Q: What does r2SCAN give for La2MgZnS5 (Cmc21)?
A: The √⟨u_a²⟩ of Zn at 298 K is 0.090 Å, the RMS atomic displacement (Zn, b axis, 298 K) is 0.122 Å, the rms displacement of Zn along c at 298 K is 0.095 Å, the √⟨u_a²⟩ of S at 298 K is 0.086 Å, the RMS atomic displacement (S, b axis, 298 K) is 0.089 Å and the rms displacement of S along c at 298 K is 0.090 Å.

Task: estimate the r2SCAN result for BaZn5 (Cmcm).
Answer: √⟨u_a²⟩ of Ba at 298 K 0.108 Å, RMS atomic displacement (Ba, b axis, 298 K) 0.114 Å, rms displacement of Ba along c at 298 K 0.099 Å, √⟨u_a²⟩ of Zn at 298 K 0.111 Å, RMS atomic displacement (Zn, b axis, 298 K) 0.101 Å and rms displacement of Zn along c at 298 K 0.105 Å